Computed values

Sn3La7C2 (space group I4/mmm, #139) | r²SCAN | volume per atom 30.2 Å³ per atom
PtLaGe (space group I41md, #109) | r2SCAN+rVV10 | magnetic moment 0.00 μB per atom
(1 0 0)-oriented RhBa surface (space group Pnma, #62) | r²SCAN | E_vac − E_F 1.84 eV
WSe2, doped with 10^18 cm⁻³ Ta, grown at 600 °C with anion share 0.1 | VASP (PBEsol with hybrid band edges) | log10 p (cm^-3) 17.27 | acceptor transition level relative to the VBM 0.158 eV | dopant supersaturation -0.826 eV